DFT results

[r²SCAN on HSE06 geometries] wurtzite AlN (space group P63mc), C on N's site next to a vacancy of Al, charge -1, spin 1/2, about Cs symmetry, nucleus: Al with 3 N at 1.87 to 1.92 Å and 1 C at 1.94 Å, 3.12 Å from the atom with the most spin (remark: this charge is never the stable one): ²⁷Al quadrupolar coupling constant = 5.62 MHz, site spin magnetisation (Voronoi-cell integration) = 0.000 electrons
[HSE] theta-Al2O3 (space group C2/m), vacancy of Al, charge -2, spin 1/2, on the Al site with 4 O at a mean 1.77 Å, about Cs symmetry, nucleus: Al with 6 O at 1.80 to 2.09 Å, part of the defect, 6.34 Å from the atom with the most spin: ²⁷Al quadrupolar coupling constant = -12.1 MHz, quadrupolar asymmetry parameter η_Q = 0.53, site spin magnetisation (Voronoi-cell integration) = 0.000 electrons
[PBEsol on HSE06 geometries] beta-Ga2O3 (space group C2/m), Al on Ga's site next to interstitial O, charge -1, spin 1/2, on the Ga site with 6 O at a mean 2.00 Å, about C1 symmetry, nucleus: Al with 6 O at 1.81 to 2.02 Å, part of the defect, 3.47 Å from the atom with the most spin (remark: this charge is never the stable one): ²⁷Al quadrupolar coupling constant = -6.05 MHz, site spin magnetisation (Voronoi-cell integration) = 0.002 electrons
[HSE] monoclinic HfO2, defect pair of an Al dopant on a Hf site and H in an interstitial position, charge -1, spin 1/2, about C1 symmetry, nucleus: Al with 6 O at 1.87 to 2.13 Å, part of the defect, 4.24 Å from the atom with the most spin (remark: this charge is never the stable one): ²⁷Al quadrupolar coupling constant = 6.04 MHz, quadrupolar asymmetry parameter η_Q = 0.67, site spin magnetisation (Voronoi-cell integration) = 0.000 electrons
[PBEsol on HSE06 geometries] sinoite (Si2N2O), defect pair of an Al dopant on a Si site and an O vacancy defect, charge 0, spin 1/2, about C1 symmetry, nucleus: Al with 3 N at 1.79 to 1.80 Å, part of the defect, 3.14 Å from the atom with the most spin (remark: this charge is never the stable one): ²⁷Al quadrupolar coupling constant = 19.7 MHz, site spin magnetisation (Voronoi-cell integration) = 0.197 electrons
[HSE] Si, defect pair of a substitutional Al atom and Co in an interstitial position, charge 0, spin 1, about C3v symmetry, nucleus: Al with 4 Si at 2.38 to 2.47 Å and 1 Co at 2.42 Å, part of the defect, 2.42 Å from the atom with the most spin: ²⁷Al quadrupolar coupling constant = -10.6 MHz, quadrupolar asymmetry parameter η_Q = 0.00, site spin magnetisation (Voronoi-cell integration) = 0.046 electrons, net s-electron spin within the atom's projector augmented-wave sphere = 0.001 electrons, net p-electron spin within the atom's projector augmented-wave sphere = 0.018 electrons, atomic d spin population ρ_d (PAW sphere) = -0.002 electrons
[PBEsol on HSE06 geometries] beta-Si3N4, Al dopant on a Si site, charge 0, spin 1/2, about Cs symmetry, nucleus: Al with 4 N at 1.81 to 1.91 Å, part of the defect, 1.91 Å from the atom with the most spin: ²⁷Al quadrupolar coupling constant = 6.18 MHz, site spin magnetisation (Voronoi-cell integration) = -0.001 electrons
[PBEsol on HSE06 geometries] low quartz (SiO2), defect pair of an Al dopant on a Si site and H in an interstitial position, charge -1, spin 1/2, about C1 symmetry, nucleus: Al with 4 O at 1.72 to 1.73 Å, part of the defect, 2.44 Å from the atom with the most spin (remark: this charge is never the stable one): ²⁷Al quadrupolar coupling constant = 2.32 MHz, site spin magnetisation (Voronoi-cell integration) = 0.001 electrons